DFT-r2SCAN gives an O atom (bonded to 1 In, 1 Ga and 2 Zn; to 2 In, 1 Ga and 1 Zn without the defect; 2.17 Å from the defect) at an O vacancy holding one H (charge +1; as H on metal; the missing O was bonded to 2 In and 1 Zn; nearest metals In at 1.8 Å, Zn at 1.9 Å, In at 2.1 Å, In at 3.3 Å and Zn at 3.4 Å) in amorphous In-Ga-Zn-O (In:Ga:Zn = 3:1:1) (remark: not checked against measurements; a learned potential made the glass; includes a lasting rearrangement of the glass; without the cell's charged background, about 0.2 eV higher per unit of positive charge; with the core hole its sign may differ) an initial-state O 1s core-level shift (CLS) from the mean O binding energy in the defect-free film of -0.45 eV and a defect-induced initial-state shift in the O 1s binding energy of the same atom of -0.04 eV.
r2SCAN+rVV10 predicts that MoCl5 adsorbed on the clean m-WO3(001) surface (coverage 0.92 per nm², intact) has a shortest bond length between an Cl atom of the adsorbate and an W atom of the surface of 2.74 angstrom, a shortest bond length between an Mo atom of the adsorbate and an O atom of the surface of 2.10 angstrom and a largest change in Mo-Cl bond length on adsorption of 0.250 angstrom.
RPBE on r2SCAN+rVV10 geometries predicts that lone Rh adatom on a suspended h-BN sheet, one layer thick, with a tetravacancy of one N and its three neighbours, its 6 edge atoms each saturated with one H (remark: the same calculation in r2SCAN+rVV10 missed its lab check) has an E_ads at the most favorable site, referenced to the isolated atom, positive for binding of 0.69 eV, a transition-state energy for penetration relative to the free atom of -0.17 eV, an energy at the global minimum site vs. adatom on the pristine sheet of -0.09 eV and a saddle-point energy for permeation through the sheet, relative to an adatom on the pristine sheet of 0.42 eV.
RPBE//rev-vdW-DF2 predicts that the reaction SiCl3* → SiCl2* + Cl* on Si/Ti-terminated C54-TiSi2(131) (axes a < b < c) (remark: not checked against measurements) has a ΔEr (each adsorbed species calculated separately) of -1.16 eV.